Simulation summary

KNaMnSi4O10 [P-1] by r2SCAN+U -> Curie Weiss temperature -4.4 K
triclinic C₁₂H₂₆N₆O₈ [P-1] by r2SCAN+rVV10 -> electrons per atom (filled shells, N 2p) 4.2, band centre from the valence band top (filled shells, N 2p) -4.65 eV
tetragonal Mg₄IrCu [I422] by r²SCAN -> plasma frequency 2.63 eV, rms Fermi velocity 5.11 ×10⁵ m/s, resistivity times mean free path 39.0 ×10⁻¹⁶ Ω m², lowest plasma frequency 2.61 eV, highest plasma frequency 2.67 eV, resistivity times mean free path along best axis 37.8 ×10⁻¹⁶ Ω m²
rhombohedral Yb₂Au₃Sn₂ [R-3m] by r²SCAN -> formation energy -0.74 eV/atom
monoclinic Sc₃Pd₂Ge₄ [C2/m] by r²SCAN -> bulk modulus 111 GPa
tetragonal Ni₅GaAl₄ [P4/mmm] by r²SCAN -> colour CIELAB (L*) 67, colour CIELAB (a*) -3, colour CIELAB (b*) -12, colour CIELAB (C*) 13
rhombohedral CeCr(BO₃)₂ [R-3] by HSE -> sizes of the largest moments within atomic spheres (Cr) 2.49 μB, sizes of the largest moments within atomic spheres (Ce) 0.96 μB
triclinic Tl₂BeSnF₆ [P1], recoil-free γ-ray resonance absorption by tin-119 by r²SCAN -> isomer shift against CaSnO3 or SnO2 (Sn) 3.18 mm/s, quadrupole splitting (Sn) 2.29 mm/s, field gradient Vzz (Sn) -26.9 ×10²¹ V/m², field gradient's asymmetry (Sn) 0.41
C28H34N8O4Se2 [P-1] by r²SCAN -> r2SCAN gap without the coupling 2.46 eV
ScTi3 [Pmmn] by r²SCAN -> states at the Fermi level per eV per atom of its element (Sc 3d) 0.48, states at the Fermi level per eV per atom of its element (Ti 3d) 0.89
antifluorite disodium selenide [Fm-3m] by r2SCAN+rVV10 shifted to the HSE06 gap -> refractive index at long wavelengths 1.91, electronic permittivity 3.66, refractive index at 589 nm 2.01, Abbe number 12, onset of direct absorption at 1 per μm 3.06 eV, calculated onset above band gap 0.01 eV
rhombohedral Cs₄CaBr₆ [R-3c] by r2SCAN+rVV10 -> distance to the next valence band 0.00 eV
triclinic Pd₆Pt₂Ge [P-1] by r²SCAN -> permittivity at 633 nm (ε1) -13, permittivity at 633 nm (ε2) 21
trigonal CsRbSn₂Sb₂ [P3m1] by r2SCAN+rVV10 -> volume 39.4 Å³/atom
cubic barium gadolinium niobate [Fm-3m] by r²SCAN -> net magnetic moment 0.70 μB/atom
tetragonal BaMg₈Ag₄ [I4/mmm] by r²SCAN -> resistivity times mean free path along worst axis 14.5 ×10⁻¹⁶ Ω m²
C44H24N4 [P-1] by r2SCAN+rVV10 -> energy above hull 227 meV/atom, cohesive energy 5.66 eV/atom, density 1.40 g/cm³
monoclinic MnAsSe₄ [C2/m] by r2SCAN+rVV10 -> magnetisation 0.21 T, spin polarisation at Fermi level -28 %
trigonal Pr₂O₂(CN₂) [P-3m1] by r²SCAN (remark: 4f levels left out) -> calculated least direct gap slope with log volume -1.50 eV, hydrostatic bulk modulus 113 GPa
LaCuNb2O7Cl [P4/mmm] by r2SCAN+U -> field gradient Vzz (La) 3.70 ×10²¹ V/m², field gradient's asymmetry (La) 0.00, quadrupole coupling size (La) 18.4 MHz, highest NQR line (La) 3.95 MHz, field gradient Vzz (Cu) 12.2 ×10²¹ V/m², field gradient's asymmetry (Cu) 0.02
tetragonal V₂CoAl [I4/mmm] by r²SCAN -> quadrupole coupling size (Al) 1.29 MHz, highest NQR line (Al) 0.387 MHz
orthorhombic antimony selenide iodide [Pnma] by r2SCAN+rVV10 -> gap slope with pressure -24.9 meV/GPa, calculated gap slope with log volume 0.50 eV, calculated least direct gap slope with log volume 0.31 eV, hydrostatic bulk modulus 20.0 GPa
monoclinic K₂UI₂Cl₄ [C2/m] by HSE -> calculated least direct gap 2.89 eV
orthorhombic FrInTe [Cmcm] by r2SCAN+rVV10 -> mean Bader charge (Fr) 0.73 e, mean Bader charge (In) 0.32 e, mean Bader charge (Te) -1.05 e